DFT results

formula  space group  case  functional  result
monoclinic MnSb2S4  -  +1.5% biaxial strain parallel to (001)  r2SCAN+rVV10  maximum first-shell Mn–neighbour separation r_max 2.663 Å; strain along the (001) plane normal -1.782 %
ZrTaMn  Imma, orthorhombic  -2% biaxial strain parallel to (010)  DFT (PBE)  maximum first-shell Mn–neighbour separation r_max 3.251 Å; strain along the (010) plane normal 1.929 %
Mn3O4  Fdd2, orthorhombic  -1.6% axial strain in the [001] direction  DFT (PBEsol)  maximum first-shell Mn–neighbour separation r_max 1.989 Å; ⟨ε⊥⟩ 0.638 %
MnFeAlAs  P2_1, monoclinic  -1% axial strain in the [100] direction  DFT (PBEsol)  maximum first-shell Mn–neighbour separation r_max 3.021 Å; ⟨ε⊥⟩ 0.258 %